NiCuAl2 (space group P4/mmm, tetragonal); r²SCAN; mean density of states in a window of roughly ±0.2 eV centred on E_F: 0.213 states/eV per atom; mean Fermi velocity ⟨v_F⟩: 9.603 10⁵ m/s; VRH shear modulus G: 75.69 GPa; E_Hill: 195.5 GPa; elastic stiffness coefficient c11: 210.1 GPa; elastic stiffness coefficient c12: 129.5 GPa
ScPb2PS6 (space group Fm-3m, cubic), at a pressure of 2 GPa; vdW-DF2; mean density of states in a window of roughly ±0.2 eV centred on E_F: 0.656 states/eV per atom
delafossite PrCuO2, +2% axial strain along [1-100] at fixed cross-section; PBE (remark: doubtful: the cells may be in different spin or electronic states, so their differences needn't come from the stated change); mean density of states in a window of roughly ±0.2 eV centred on E_F: 1.113 states/eV per atom; mean Fermi velocity ⟨v_F⟩: 0.585 10⁵ m/s; elastic strain energy: 1.457 meV/atom
In2AlNAs2 (space group Imm2, orthorhombic); PBE; mean density of states in a window of roughly ±0.2 eV centred on E_F: 0.088 states/eV per atom; VRH shear modulus G: 29.85 GPa; E_Hill: 78.69 GPa
RuIrSi4 (space group R-3m, rhombohedral), using the RuCoSi4 cell parameters; optB86b-vdW; mean density of states in a window of roughly ±0.2 eV centred on E_F: 0.359 states/eV per atom
CdHgO2 (space group P4/mmm, tetragonal), under uniaxial strain of +1.5% in the [100] direction; r2SCAN+SOC; mean density of states in a window of roughly ±0.2 eV centred on E_F: 0.140 states/eV per atom
VReS4 (space group P-6m2, hexagonal); MS2; mean density of states in a window of roughly ±0.2 eV centred on E_F: 0.853 states/eV per atom
FeNiB (space group Ima2, orthorhombic), under uniaxial strain of +2.4% in the [010] direction; PBEsol; mean density of states in a window of roughly ±0.2 eV centred on E_F: 0.806 states/eV per atom; spin polarization P close to the Fermi level: -34.69 %; maximum site-projected spin moment: 1.873 μB; elastic strain energy: 4.619 meV/atom; tension-positive uniaxial stress: 6.880 GPa
LiInAsCl (space group P-6m2, hexagonal); PBE; mean density of states in a window of roughly ±0.2 eV centred on E_F: 1.123 states/eV per atom; mean Fermi velocity ⟨v_F⟩: 2.271 10⁵ m/s
AgCuCoSn (space group F-43m, cubic); PBEsol; mean density of states in a window of roughly ±0.2 eV centred on E_F: 0.682 states/eV per atom; mean Fermi velocity ⟨v_F⟩: 4.570 10⁵ m/s; spin polarization P close to the Fermi level: -32.28 %; maximum site-projected spin moment: 0.636 μB
δ′-niobium nitride (space group P63/mmc, hexagonal); LDA+SOC; mean density of states in a window of roughly ±0.2 eV centred on E_F: 0.202 states/eV per atom
VMoSSe3 (space group P3m1, trigonal), using the WMoSSe3 cell parameters; rVV10 (remark: doubtful); mean density of states in a window of roughly ±0.2 eV centred on E_F: 0.150 states/eV per atom; spin polarization P close to the Fermi level: -32.10 %; maximum site-projected spin moment: 0.930 μB
WTi3Si4 (space group Pmm2, orthorhombic); PBEsol; mean density of states in a window of roughly ±0.2 eV centred on E_F: 0.502 states/eV per atom
Ta3Si5 (space group P4/mmm, tetragonal); MS2; mean density of states in a window of roughly ±0.2 eV centred on E_F: 0.763 states/eV per atom
CoPt2Ni (space group P3m1, trigonal), +1.5% equibiaxial strain in (0001); LDA; mean density of states in a window of roughly ±0.2 eV centred on E_F: 1.202 states/eV per atom; mean Fermi velocity ⟨v_F⟩: 3.044 10⁵ m/s; spin polarization P close to the Fermi level: -63.82 %; maximum site-projected spin moment: 1.914 μB
Hf2ZrCN2 (space group P-3m1), +3% uniaxial strain along [0001], other dimensions held; PBEsol; mean density of states in a window of roughly ±0.2 eV centred on E_F: 0.273 states/eV per atom; elastic strain energy: 15.06 meV/atom; tension-positive uniaxial stress: 13.49 GPa